Computed values

Calculations on GeNi (No. 129) (-1.5% (110) biaxial strain) with hybrid DFT (HSE06) yield a lowest zone-centre optic mode frequency (negative when imaginary) of 122.5 cm^-1. Calculations on As4Fe3IrRb2 (No. 21) with PET-OMat-S (machine-learned potential) yield a mean atomic volume of 21.6 Å³/atom.